Within r2SCAN+rVV10, the band of the wag of NH2 bonded to N (mixed with the antisymmetric Mo-Cl stretch of Cl bonded to Mo; skeletal bend at Mo bonded to three Cl, N and O; one mode per cell) at the reacting site after the step O-MoCl4* + N2H4 → O-MoCl3(NHNH2)* + HCl (earlier: MoCl5 binds at O-H and loses Cl as HCl) on hydroxylated α-cristobalite SiO2(101) (single silanols, 4.9 OH/nm²) (lateral cell size 1.6 nm²) (remark: not checked against measurements; the product may have lower forms) is found to have an absolute IR intensity A per cell (E-field perpendicular to the surface) of 26 km/mol.
The band of the torsion of CH3 bonded to N (mixed with the Hf-N stretch of N bonded to two C and Hf; torsion of CH3 bonded to C; one mode per cell) at the reacting site after the step Si-H* + Hf(NEtMe)4 → Si-Hf(NEtMe)3* + HNEtMe on Si(111), with one H on each top Si atom (1.2 nm² cell) was studied in PBEsol (remark: not checked against measurements; the product may have lower forms; rough, from few k-points), where its sum of the two in-plane components of the infrared intensity per cell equals 6.5 km/mol.